Simulation summary

shorted PbZr₀.₅Ti₀.₅O₃-based FeCAP (P4mm phase, (001) orientation) with Pd(001) electrodes, 16 cation planes thick, ending in (Zr,Ti)O2 below and PbO above, ordered alloy, fcc Pd strained to fit the film, single domain, polarized toward the top interface, at the interface that the polarization points away from by r2SCAN+rVV10 (remark: not checked against measurements) => areal density of contacts from the film's Ti to the electrode's Pd 12.6 per nm², shortest length of contacts from the film's Ti to the electrode's Pd 3.15 Å, mean length of contacts from the film's Ti to the electrode's Pd 3.15 Å